First-principles data

* BiBaSe2F (space group No. 129), +1% strain applied along the [110] axis: DFT-PBEsol calculated smallest direct gap 0.549 eV
* AgCdGaTe2Se (space group Cc), -1.5% biaxial strain in the (100) plane: MACE-MPA-0 (machine-learned potential) volume 31 Å³ per atom
* PtCo2FeN (space group No. 123), biaxially strained by -2% in the (001) plane: DFT (LDA) density of states within about 0.2 eV of the Fermi level 0.988 states/eV per atom, spin polarisation near the Fermi level -37.17 %, largest spin moment on one atom 2.374 μB, energy relative to the unstrained cell 15.35 meV/atom, mean in-plane stress, positive in tension -12.08 GPa
* Pd2CaSiP (space group No. 107), +1% strain along [100], no Poisson relaxation: DFT-r2SCAN density of states within about 0.2 eV of the Fermi level 0.415 states/eV per atom, energy relative to the unstrained cell 0.930 meV/atom, uniaxial stress, positive in tension 1.838 GPa